Simulation summary

r2SCAN+rVV10 gives the reaction O-H* + SiH3(NiPr2) → O-SiH3* + HNiPr2 (SiH3(NiPr2) = (diisopropylamino)silane) on methylated amorphous SiO2 (a model of SiOCH), with 2.8 Si-CH3 and 1.4 OH per nm² (1.45 nm² cell) (remark: one patch of a glass that a learned potential made; the slab may have a lower form) a d$_{TS}$(H–N) of the bond formed in the reaction of 1.07 angstrom, a d$_{TS}$(Si–O) of the bond formed in the reaction of 2.44 angstrom, a d$_{TS}$(O–H) of the bond cleaved in the reaction of 1.53 angstrom, a d$_{TS}$(Si–N) of the bond cleaved in the reaction of 1.85 angstrom, a lower bound for the imaginary normal-mode frequency of the first-order saddle point of 121 cm^-1 and a ZPE correction to E$_{TS}$ (reference: separated reactants) of 0.11 eV.